{"compound": "In in place of one Si atom 0.6 Å below the Co/Si-terminated CoSi(100) surface", "system": "In relaxes off the site", "method": "rev-vdW-DF2", "z(In) − z(top atoms of clean surface) [angstrom]": 0.72, "distance of In from the ideal lattice position [angstrom]": 1.37, "In–Co NN distance [angstrom]": 2.41, "In–Si NN distance [angstrom]": 2.78, "QTAIM charge of In [e]": 0.38, "largest atomic displacement in the host lattice [angstrom]": 0.19}
{"compound": "neutral V atom interacting with a neutral Cd atom in vacuum", "system": "lowest-energy state found, with respect to the isolated atoms", "method": "scalar-relativistic ωB97M-V", "remark": "not checked against measurements", "pair interaction energy at an interatomic distance of 0.25 Å [eV]": 11251.9, "pair interaction energy at an interatomic distance of 0.3 Å [eV]": 7286.9, "pair interaction energy at an interatomic distance of 0.35 Å [eV]": 4902.0, "pair interaction energy at an interatomic distance of 0.4 Å [eV]": 3426.9, "pair interaction energy at an interatomic distance of 0.45 Å [eV]": 2470.4, "pair interaction energy at an interatomic distance of 0.5 Å [eV]": 1831.7}
{"compound": "bare W(110) surface", "system": "reaction Mo(MeCp)(CO)2(NO) → O* + C8H7MoNO2* (Mo(MeCp)(CO)2(NO) = dicarbonyl(methylcyclopentadienyl)(nitrosyl)molybdenum) at a full inhibitor layer of butanethiol (bound by BuSH → C4H9* + S* + ½ H2; 2.7 per nm²), slab cell with a surface area of 1.48 nm²", "method": "r2SCAN+rVV10", "remark": "not checked against measurements; the inhibitors move aside, over an unknown barrier", "reaction energy to the adsorbed products, relative to the separated reactants [eV]": -4.72}
{"compound": "H2O* + O* → 2 OH* on the Ru(0001) surface", "method": "r2SCAN+rVV10//rev-vdW-DF2", "remark": "not checked against measurements", "reaction energy at infinite separation of the adsorbed species [eV]": 0.18}